Calculated properties

* cyclo[CH(SiH2)CHCHCHCH]* → cyclo[CH(SiH)CHCHCHCH]* + H* on Si-terminated RhSi(011) (MnP type, b < a < c): harmonic transition-state theory on r²SCAN+rVV10//rev-vdW-DF2 (remark: the same calculation in rev-vdW-DF2 missed its lab check on barriers) log10 k_f(200 °C) in s⁻¹ 7.6, log10 k_f(300 °C) in s⁻¹ 8.7, log10 k_f(400 °C) in s⁻¹ 9.4, common logarithm of the rate constant of the back reaction in s⁻¹ per site, at 300 °C and unit coverages 9.7
* gas-phase oxidative addition Mo(CH2CHCH2)Cp(CO) + CH3OH → MoH(CH2CHCH2)(CH3O)Cp(CO): transition-state theory with Eckart tunneling on PBE0-D3(BJ)//ωB97X-D3(BJ) (remark: the same calculation in ωB97M-V missed its lab check on rates; part of the path wasn't followed, so the barrier may be higher; may be far slower at low pressure) log10 rate constant (cm3 molecule-1 s-1, 100 °C, high-P limit) -16.3, log10 rate constant (cm3 molecule-1 s-1, 200 °C, high-P limit) -16.1, log10 rate constant (cm3 molecule-1 s-1, 300 °C, high-P limit) -15.9, log10 rate constant (cm3 molecule-1 s-1, 400 °C, high-P limit) -15.7
* fluorine incorporated in place of oxygen in an amorphous Ga-Zn-O network (Ga-to-Zn ratio of 2 to 1), at an O site originally bonded to Ga at 1.86 Å, Ga at 1.92 Å, Ga at 2.02 Å: HISS (remark: a learned potential made the glass; not checked against measurements; one site in one model) (+/-) defect level below the bottom of the conduction band 0.29 eV
* polar orthorhombic (Pca21) HfO2 with Zr on 50% of the cation sites, with the dopants filling adjacent cation planes in turn, normal to the polar phase's c axis, stress-free, Hf16Zr16O64 cell, lowest unconstrained path found for polarization reversal in 32 formula units: DFT (r2SCAN) (remark: not checked against measurements) energy barrier for polarization reversal 61.4 meV per formula unit
* amorphous In-Ga-Zn oxide (In:Ga:Zn = 2:3:1), O atom (bonded to 2 In, 1 Ga and 1 Zn; 3.17 Å from the defect) at interstitial H (charge +1; as a hydroxyl; nearest metals Ga at 2.6 Å, Zn at 2.6 Å, Ga at 2.6 Å, Ga at 2.9 Å and Ga at 3.3 Å): DFT (r2SCAN) (remark: such values missed their lab check; a learned potential made the glass) ¹⁷O quadrupolar coupling constant C_Q -3.08 MHz, asymmetry parameter of the nuclear quadrupole interaction 0.11
* reactant complex of the gas-phase reaction Ru(chd)(CO)2 + cyclo[NHSiH2NHSiH2] → RuH(cyclo[NSiH2NHSiH2])(chd)(CO)2, singlet; second reactant: a molecular model of a silazane ring of two Si; surface modeled: silicon nitride; chd: 1,3-cyclohexadiene: ωB97M-V//ωB97X-D3(BJ) (remark: not checked against measurements; a structure keeps a stray imaginary mode) enthalpy minus the summed enthalpies of the isolated reactants, all at 298 K -128.6 kJ mol⁻¹
* the gas-phase dissociation FCO → CO + F: PBE0-D3(BJ)//ωB97X-D3(BJ) (remark: not checked against measurements) bond cleavage energy at 0 K 1.80 eV
* alpha-alumina (space group R-3c, #167), Al-site Y, with the pure elements as reservoirs: r²SCAN with HSE06 band edges (remark: not checked against measurements) energy of defect formation with the Fermi level at the gap centre 1.14 eV, q minimizing the formation energy E_f(q) at E_F = E_g/2 above the VBM 0.00 e
* adsorbate-free Ru (0001) facet, C atom (in C2H6N; bonded to 3 H and N; C-N 1.44 Å) of the adsorbed product of the step Ta(NMe2)5 → Ta(NMe2)4* + NMe2*, coverage 0.99 per nm²: RPBE ΔSCF on r²SCAN+rVV10 geometries (remark: its lab check passed, but had no case like this; the product may have lower forms) C 1s XPS peak position on a Fermi-referenced binding-energy scale calibrated with one measured line 285.45 eV
* amorphous In-Ga-O with In:Ga = 1:1, In atom (with a share of the trapped electrons; neighbours O at 2.17, 2.21, 2.23 and 2.29 Å; nearest metal In at 2.87 Å; 1.83 Å from the defect) at an O vacancy (charge 0; the missing O was bonded to 2 In and 1 Ga; nearest metals In at 1.6 Å, In at 1.8 Å, Ga at 2.2 Å, Ga at 3.6 Å and Ga at 3.7 Å): LAK ΔSCF on r²SCAN geometries (remark: not checked against measurements; a learned potential made the glass) In 3d chemical shift in binding energy, referenced to the average of all In sites in the defect-free film -0.40 eV
* gas-phase reaction Si(CH3)3(OC(CF3)(CHC(CF3)(O))) → Hhfac + Si(CH2)(CH3)2, Hhfac: hexafluoroacetylacetone (enol): transition-state theory on r²SCAN-D4//ωB97M-V with Lindemann falloff (remark: the same calculation in ωB97M-V missed its lab check on main-group rates; the saddle lies below the separated products) log10 of the rate constant in s⁻¹ at 300 °C in 100 Pa of N2 -12.0
* cubic Sc2O3 (space group Ia-3), N on O's site next to a vacancy of O, charge -1: DFT (r2SCAN) (remark: leaves out electrons in basins with no nucleus) net atomic charge from Bader analysis for one Sc atom 1.6 Å from the center of the defect 1.84 e, net atomic charge from Bader analysis for one Sc atom 1.7 Å from the center of the defect 1.89 e, net atomic charge from Bader analysis for one O atom 2.7 Å from the center of the defect -1.39 e, net atomic charge from Bader analysis for one O atom 2.8 Å from the center of the defect -1.40 e, net atomic charge from Bader analysis for one Sc atom 2.8 Å from the center of the defect 2.03 e, net atomic charge from Bader analysis for one O atom 2.9 Å from the center of the defect -1.38 e
* amorphous InGaZnO4, O atom (bonded to 2 Ga and 2 Zn; 3.11 Å from the defect) at an O vacancy holding two H (charge +2; as one H on metal and a hydroxyl; the missing O was bonded to 2 In, 1 Ga and 1 Zn; nearest metals Ga at 2.0 Å, In at 2.2 Å, Zn at 2.5 Å, In at 2.5 Å and Zn at 3.2 Å): HSE06 on r²SCAN geometries (remark: such values missed their lab check; a learned potential made the glass) ¹⁷O quadrupolar coupling constant C_Q -2.41 MHz
* fluorinated m-HfO2(-111) with 18.3 F/nm², reaction Hf* + F* + SiBr4(g) → HfBr* + SiFBr3(g) at a top Hf atom (originally bonded to already come out onto the surface, 6.3 Å from its site, and has 6 F), in a rebuilt form of the surface, 1.31 nm² cell: HSE06-D3(BJ)//r²SCAN+rVV10 (remark: not checked against measurements; the surface has many rebuilt forms, and lower ones may exist; the surface is metastable, as it has a lower form) ΔE_uptake of the ligand -0.51 eV
* orthorhombic nickel monosilicide (NiSi) (space group Pnma, #62), Li in an interstitial position: DFT (r2SCAN) Bader charge on Li 0.77 e, local magnetic moment on Li 0.0 μ_B, Ω_rel 9.5 Å3, shortest Li-Si interatomic distance 2.13 Å, shortest Li-Ni interatomic distance 2.16 Å
* CH2CHCHCH2(ads) on Ir(111), 1.03 nm² cell: RPBE//rev-vdW-DF2 integral adsorption energy per adsorbate at 1.0 nm⁻² (negative if bound) -1.03 eV, integral adsorption energy per adsorbate at 1.9 nm⁻² (negative if bound) -0.88 eV, integral adsorption energy per adsorbate at 2.9 nm⁻² (negative if bound) -0.69 eV, integral adsorption energy per adsorbate at 3.9 nm⁻² (negative if bound) -0.21 eV